- gallium mononitride, Fe_Ga-Cd_Ga associate, charge 0, spin 2, about C1 symmetry, nucleus: Ga with 4 N at 1.93 to 1.96 Å, 3.23 Å from the atom with the most spin: PBEsol on HSE06 geometries (remark: the isotropic part lacks core polarization) ⁶⁹Ga isotropic hyperfine coupling 22.5 MHz, axial hyperfine coupling constant b of ⁶⁹Ga (with A∥ = a + 2b) 2.41 MHz